* AlSb, film with its surfaces parallel to the (110) planes, approximately 9 Å thick, with As on the outermost Sb sites: PBEsol+D3 ionization energy 5.08 eV
* Sb2Te3 (space group Pnma), sheet, 3 layers: HSE06@PBE ionization energy 4.59 eV
* Bi2O2Se (space group I4/mmm, no. 139), (101) surface, 11.2 Å thick film: DFT-PBE ionization energy 4.56 eV; vs measured: Bi2O2Se (I4/mmm): ionisation energy = 5.1 eV (n-type, valence band level)
* BaClBr (space group P4/nmm, no. 129), (100) surface, 9.9 Å thick film: rev-vdW-DF2 ionization energy 6.90 eV
* TiGeO4 (space group Cmmm, no. 65), (010) surface, 12.9 Å thick film: revPBE ionization energy 7.62 eV
* SnSi2Ge3 (space group P3m1, no. 156), (11-20) surface, 4.0 Å slab, dangling bonds saturated with H: DFT-PBEsol ionization energy 4.95 eV
* ScTlS2 (space group P63/mmc, no. 194), (11-20) surface, 7.5 Å thick film: DFT-PBEsol ionization energy 4.77 eV
* monoclinic HfO2 (space group P21/c), (010) surface, 10.3 Å film: DFT-PBE ionization energy 3.60 eV